Simulation summary

1. Sr2TeO5 (Cmcm): r²SCAN distance to the convex hull 120 meV per atom, cohesive energy (E_coh) 4.72 eV per atom, D_calc 4.68 g/cm³, DFT+SOC formation energy -2.206 eV per atom